First-principles data

formula  system  method  remark  result
hydroxyl-terminated monoclinic HfO2(-111) with 2.3 terminal and 2.3 bridged OH per nm²  band of the symmetric C-H stretch of CH3 bonded to Si (the lower in wavenumber of 2 such; one mode per cell) at the reacting site after the step O-H* + SiMe2(NMe2)2 → O-SiMe2(NMe2)* + HNMe2, slab model with a cell area of 1.3 nm²  PBEsol  not checked against measurements; the product may have lower forms; rough, from few k-points  in-plane IR intensity per cell (x + y) 1.7 km/mol
Si(100)-(2×1) surface made up of H–Si–Si–NH2 dimers with all NH2 groups on one side of the row  band of the rock of NH2 bonded to Si (mixed with the rock of CH3 bonded to Si; 2 modes per cell) at the reacting site after the step N-H* + SiMe3(NMe2) → N-SiMe3* + HNMe2, slab model with a cell area of 1.2 nm²  r²SCAN+rVV10  not checked against measurements; this method's intensities are noisy on Si and Ge, and weak ones by twofold or more; the product may have lower forms  out-of-plane IR intensity per cell 7.2 km/mol
SiO2(101) (α-cristobalite, 4.9 NH2/nm²)  band of the antisymmetric Hf-Cl stretch of Cl bonded to Hf (one mode per cell) at the reacting site after the step N-H* + HfCl4 → N-HfCl3* + HCl, slab model with a cell area of 1.6 nm²  PBEsol  not checked against measurements; one of several forms of this termination; the product may have lower forms; less sure, as it couples to atoms that were held; rough, from few k-points  in-plane IR intensity per cell (x + y) 69 km/mol
hydrogen-terminated Si0.5Ge0.5(100) (2×1 reconstruction, one hydrogen atom at each end of every dimer)  band of the bend of GeH bonded to Ge and two Si (2 modes per cell) at the reacting site after the step Si-H* + Hf(NMe2)4 → Si-Hf(NMe2)3* + HNMe2, slab model with a cell area of 1.2 nm²  PBEsol  not checked against measurements; one random arrangement of the alloy; the product may have lower forms  out-of-plane IR intensity per cell 0.6 km/mol
β-Si3N4(0001) with 6.0 NH2/nm² and 6.0 NH/nm²  band of the N-H stretch of NH bonded to two Si (one mode per cell) at the reacting site after the step N-H* + MoCl5 → N-MoCl4* + HCl, slab model with a cell area of 1.5 nm²  rev-vdW-DF2  not checked against measurements; the product may have lower forms  out-of-plane IR intensity per cell 22 km/mol
bare α-Al2O3(0001) slab  band of the antisymmetric Al-O stretch of O bonded to three Al and Hf (mixed with the skeletal bend at Al bonded to six O; one mode per cell) at the reacting site after the step HfCl4 → HfCl3* + Cl*, slab model with a cell area of 1.4 nm²  PBEsol  not checked against measurements; the product may have lower forms; rough, from few k-points  in-plane IR intensity per cell (x + y) 100 km/mol
otherwise H-terminated Ge(110)  band of the Ge-H stretch of GeH bonded to three Ge (3 modes per cell) at the reacting site after the step Si2H6(g) → Si2H5* + H* (at two bonded surface atoms (bare Ge and bare Ge)), slab model with a cell area of 1.4 nm²  rev-vdW-DF2  not checked against measurements; the product may have lower forms  out-of-plane IR intensity per cell 38 km/mol
pristine Cu(111) slab  band of the rock of CH2 bonded to C and S (mixed with the rock of CH3 bonded to C; one mode per cell) at the reacting site after the step EtSH → SEt* + H* (EtSH dissociates at a bond to H), slab model with a cell area of 0.9 nm²  r²SCAN+rVV10  not checked against measurements; the product may have lower forms  out-of-plane IR intensity per cell 2.6 km/mol
NH2/H-terminated AlN(10-10) (one NH2 on each surface Al, one H on each surface N)  band of the symmetric Si-C stretch of CH3 bonded to Si (mixed with the wag of NH2 bonded to Al; one mode per cell) at the reacting site after the step N-H* + SiMe3(NMe2) → N-SiMe3* + HNMe2, slab model with a cell area of 0.9 nm²  PBEsol  not checked against measurements; the product may have lower forms; less sure, as it couples to atoms that were held; rough, from few k-points  in-plane IR intensity per cell (x + y) 110 km/mol
bare Ru(0001)  band of the skeletal bend at N bonded to two C and two Ru (mixed with the rock of CH3 bonded to N; symmetric Ru-N stretch of N bonded to two C and two Ru; the highest in wavenumber of 3 such; one mode per cell) at the reacting site before the step NMe2* + H* → HNMe2 (earlier: HNMe2 dissociates at a bond to H), 1.0 nm² cell  rev-vdW-DF2  not checked against measurements  out-of-plane IR intensity per cell 0.0 km/mol